First-principles data

Formula	Space group	System	Theory	Remark	Result
LuNiGe	Pnma	r2SCAN structure, axes b < a < c	HSE06	-	ballistic conductance per area (across the (111) plane) 0.529 ×10¹⁵ S/m²
Td-IrNbTe4	-	r2SCAN-relaxed structure, a < b < c	LAK	without dispersion, so weakly bound layers or chains may lie too far apart; its Fermi surface is small, so slight doping could change this greatly	ballistic conductance per area (across the (001) plane) 0.0230 ×10¹⁵ S/m²; ballistic conductance per area (across the (100) plane) 0.0593 ×10¹⁵ S/m²; ballistic conductance per area (across the (010) plane) 0.0144 ×10¹⁵ S/m²; ballistic conductance per area (across the (110) plane) 0.0569 ×10¹⁵ S/m²; ballistic conductance per area (across the (101) plane) 0.0582 ×10¹⁵ S/m²; ballistic conductance per area (across the (011) plane) 0.0196 ×10¹⁵ S/m²
Al2CaSi2	P-3m1	relaxed using the r2SCAN functional	r2SCAN	-	ballistic conductance per area (across the (0001) plane) 0.0449 ×10¹⁵ S/m²; ballistic conductance per area (across the (10-10) plane) 0.0726 ×10¹⁵ S/m²; ballistic conductance per area (across the (11-20) plane) 0.0739 ×10¹⁵ S/m²; ballistic conductance per area (across the (10-11) plane) 0.0685 ×10¹⁵ S/m²
Ta5GeB2	I4/mcm	r2SCAN structure	r2SCAN	-	ballistic conductance per area (across the (001) plane) 0.360 ×10¹⁵ S/m²; ballistic conductance per area (across the (100) plane) 0.407 ×10¹⁵ S/m²; ballistic conductance per area (across the (110) plane) 0.399 ×10¹⁵ S/m²; ballistic conductance per area (across the (101) plane) 0.396 ×10¹⁵ S/m²; ballistic conductance per area (across the (111) plane) 0.396 ×10¹⁵ S/m²